{"compound": "Cr2Ta", "space_group": "Fd-3m, No. 227", "system": "under uniaxial strain of +2% in the [111] direction", "method": "DFT-PBEsol", "softest optical mode frequency at q = 0 (negative if unstable) [1/cm]": 146.8}
{"compound": "ZnSr2NAs", "space_group": "P2_1/m, No. 11", "method": "DFT-PBEsol", "incompressibility [GPa]": 56}
{"compound": "As2S2Se", "space_group": "R-3m, No. 166", "method": "HSE06+D3", "mean atomic volume [Å³/atom]": 21.1}
{"compound": "GaIn5P4Sb2", "space_group": "P3m1, No. 156", "method": "PET-MAD-S 1.6 (machine-learned potential)", "G_H [GPa]": 26.73, "isotropic Young's modulus in the Voigt–Reuss–Hill (VRH) scheme [GPa]": 69.24, "elastic constant C11 [GPa]": 92.60, "elastic constant C12 [GPa]": 37.16, "elastic constant C13 [GPa]": 33.53, "elastic constant C33 [GPa]": 114.7}
{"compound": "ordered Mg0.5Cd0.5Te0.5S0.5", "space_group": "Pm, No. 6", "system": "applied [001]–[010] shear of +5.4%", "method": "GW (G₀W₀@r2SCAN)", "calculated bandgap [eV]": 2.20}
{"compound": "Mn2GeTe4", "space_group": "I-42m", "method": "DFT (r2SCAN)", "remark": "doubtful: it relaxed to a cell whose proportions differ from the given one's by over 8%", "formation energy per atom [eV per atom]": -0.35}
{"compound": "AuNa3Se2", "space_group": "R-3c, No. 167", "method": "PET-OMat-S (machine-learned potential)", "mean atomic volume [Å³/atom]": 26.8}
{"compound": "InSn2Au", "space_group": "I4/mmm, No. 139", "system": "cell parameters taken from AuAg2In", "method": "DFT (r2SCAN)", "remark": "doubtful", "Fermi-surface average of v_F [10⁵ m/s]": 14.87}
{"compound": "YLu2F3Br6", "space_group": "C2/m", "system": "+0.5% uniaxial strain along [001]", "method": "r2SCAN+D3(BJ)", "mean atomic volume [Å³/atom]": 27.7}
{"compound": "Al3CuTi2", "space_group": "R-3m, No. 166", "system": "+2.25% (11-20) biaxial strain, out-of-plane dimension fixed", "method": "DFT (r2SCAN)", "softest optical mode frequency at q = 0 (negative if unstable) [1/cm]": 117.1}
{"compound": "ordered GaSe0.75S0.25", "space_group": "P6_3mc, No. 186", "system": "ε_biax = +1.2% in the (0001) plane", "method": "SevenNet-0+D3(BJ) (machine-learned potential)", "mean atomic volume [Å³/atom]": 24.5}
{"compound": "PtRhNb6", "space_group": "Pm-3, No. 200", "method": "SG4", "mean density of states in a window of roughly ±0.4 eV centred on E_F [states/eV per atom]": 0.979, "G_H [GPa]": 92.55, "isotropic Young's modulus in the Voigt–Reuss–Hill (VRH) scheme [GPa]": 243.8, "ω_max(Γ) of the simulation cell [1/cm]": 277.1, "mixing energy relative to Nb3Pt and Nb3Rh in the Pm-3n structure [meV per atom]": -2.317, "ν_H": 0.317}
{"compound": "Ir3WTi4", "space_group": "I4/mmm, No. 139", "method": "PET-OMat-S (machine-learned potential)", "mean atomic volume [Å³/atom]": 15.2}
{"compound": "NbTi3N4", "space_group": "I4/mmm, No. 139", "method": "hybrid DFT (HSE06)", "mean density of states in a window of roughly ±0.2 eV centred on E_F [states/eV per atom]": 0.350}
{"compound": "SnPd3", "space_group": "Pmmn, No. 59", "system": "cell parameters taken from Ag3Sn", "method": "DFT (r2SCAN)", "remark": "without LO-TO splitting", "ω_max(Γ) [1/cm]": 124}
{"compound": "LiAgRh4", "space_group": "Pmmm, No. 47", "method": "DFT-PBEsol", "mean atomic volume [Å³/atom]": 13.7}
{"compound": "HgZnSeTe", "space_group": "I212121", "system": "at 8 GPa", "method": "hybrid DFT (HSE06)", "unit-cell parameter a [Å]": 5.934, "b-axis length [Å]": 5.947, "c-axis length [Å]": 11.62, "calculated density [g/cm³]": 7.658, "⟨d_NN⟩ [Å]": 2.482, "mean distance between the mercury site and the 4 closest atoms [Å]": 2.655}
{"compound": "TiHf2Te3H6", "space_group": "Cm, No. 8", "method": "DFT (LDA)", "mean density of states in a window of roughly ±0.4 eV centred on E_F [states/eV per atom]": 0.197}
{"compound": "CdZnSn2As4", "space_group": "I-4", "system": "at 1.5 GPa", "method": "rSCAN", "calculated direct band gap [eV]": 0.195}
{"compound": "CoTiCrSi", "space_group": "F-43m, No. 216", "method": "DFT (r2SCAN)", "remark": "doubtful: the run may have ended in a false, metastable or unconverged electronic or spin state", "softest optical mode frequency at q = 0 (negative if unstable) [1/cm]": 150.6}
{"compound": "SnHf2Ba3O9", "space_group": "P-3m1, No. 164", "method": "DFT-PBEsol", "remark": "doubtful", "harmonic mean of the directional hole effective masses [m_e]": 1.177}
{"compound": "GaIn2F5", "space_group": "I4mm, No. 107", "system": "under uniaxial strain of +2% in the [110] direction", "method": "r2SCAN+rVV10", "total energy per atom referenced to zero strain [meV per atom]": 0.246, "uniaxial tensile stress (negative in compression) [GPa]": 0.215}
{"compound": "ordered Sn0.5Ge0.5O2", "space_group": "I4_1md, No. 109", "method": "r2SCAN+D3(BJ)", "remark": "doubtful: it includes the strain energy of another functional's geometry", "mixing energy relative to GeO2 and SnO2 in the P42/mnm structure [meV per atom]": 49.75}
{"compound": "Zn5LaP", "space_group": "P4/mmm, No. 123", "method": "PET-OMat-S (machine-learned potential)", "formation energy per atom [eV per atom]": -0.06}
{"compound": "SnTa", "space_group": "P6/mmm, No. 191", "method": "TPSS", "mean density of states in a window of roughly ±0.2 eV centred on E_F [states/eV per atom]": 0.596}
{"compound": "NaH2N", "space_group": "C2", "method": "DFT (r2SCAN)", "calculated bandgap [eV]": 2.43}
{"compound": "NaCa2AgBr6", "space_group": "R3", "method": "DFT (r2SCAN)", "formation energy per atom [eV per atom]": -1.93}
{"compound": "C49-titanium disilicide", "method": "HSEsol", "remark": "without LO-TO splitting", "ω_max(Γ) [1/cm]": 485}
{"compound": "Mn2Ni3Y", "space_group": "P6/mmm, No. 191", "method": "DFT (r2SCAN)", "net spin moment [μ_B/atom]": 1.44}
{"compound": "Sn3Ge4C", "space_group": "P3m1", "system": "at 6 GPa", "method": "DFT-PBEsol", "mean atomic volume [Å³/atom]": 22.0}
{"compound": "ordered In0.2Al0.8P0.2As0.8", "space_group": "R3m, No. 160", "system": "+1.5% uniaxial deformation along [0001], cell otherwise fixed", "method": "HISS", "calculated bandgap [eV]": 1.70}
{"compound": "BiAlSr2O6", "space_group": "I4/m, No. 87", "method": "DFT (r2SCAN)", "mean atomic volume [Å³/atom]": 12.6}